With PBE0, we obtain for sinoite (disilicon dinitride oxide) (at 6 GPa) a theoretical smallest direct gap of 7.770 eV.